{"formula": "monoclinic Ga2AlBN4", "sg": "Pm, #6", "xc": "DFT (PBEsol)", "computed energy band gap [eV]": 2.9}